DFT results

| formula | symmetry | theory | result |
|---|---|---|---|
| LaNiIn3 | Pnma | r2SCAN meta-GGA | DOS(E_F) 0.45 per eV per atom |
| FeNi₁₄Zn | Amm2, No. 38 | r2SCAN meta-GGA | Drude plasma energy ħΩ_p 5.41 eV; √⟨v_F²⟩ 3.41 ×10⁵ m/s; bulk resistivity × electron mean free path 8.58 ×10⁻¹⁶ Ω m²; minimum plasma energy ħω_p 4.98 eV; ω_p,max 5.70 eV; figure of merit ρλ along the optimal transport axis 6.98 ×10⁻¹⁶ Ω m² |
| Ra₃MnNb₂O₉ | P-3m1, No. 164 | r2SCAN+U | formation energy -3.1 eV per atom |
| Ni₄Pt₄Cu | I4/mmm, No. 139 | r2SCAN meta-GGA | Drude plasma energy ħΩ_p 5.30 eV; √⟨v_F²⟩ 3.93 ×10⁵ m/s; bulk resistivity × electron mean free path 8.94 ×10⁻¹⁶ Ω m²; minimum plasma energy ħω_p 5.04 eV; ω_p,max 5.43 eV; figure of merit ρλ along the optimal transport axis 8.84 ×10⁻¹⁶ Ω m² |
| SrCu2Zn4 | I4/mmm | r2SCAN meta-GGA | magnitude of C_Q(Cu) 8.84 MHz; highest Cu NQR frequency 4.42 MHz; electric field gradient V_zz at Zn 2.58 ×10²¹ V/m²; EFG asymmetry parameter η at the Zn site 0.73; magnitude of C_Q(Zn) 7.60 MHz; highest Zn NQR frequency 2.10 MHz |
| terbium diantimonide | Cmce, No. 64 | r2SCAN+rVV10 | wavelength at the reflectance minimum 460 nm; reflectance at the dip 41 % |
| ZrCo₄Ge₂ | P4₂/mnm, No. 136 | r2SCAN meta-GGA | d_NN(Co–Ge) 2.36 Å; d_NN(Zr–Ge) 2.84 Å |
| La₂Ni₄SbP₃ | P-4m2, No. 115 | r2SCAN meta-GGA | density of states at the Fermi level with spin-orbit coupling 0.43 per eV per atom |